First-principles data

gaseous P(OEt)3 (name: triethoxyphosphine) was studied in PBE0-D3(BJ)//ωB97X-D3(BJ) (remark: not checked against measurements), where its vertical ionization potential equals 8.70 eV and its AIE equals 7.65 eV.